Computed values

crystal, space group, theory, remark, Sc2GeSe–Sc2SiSe mixing energy (R-3m endmembers as reference) [meV per atom]
Sc6SiGe2Se3, C2/m, LAK, doubtful: it includes the strain energy of another functional's geometry, -0.424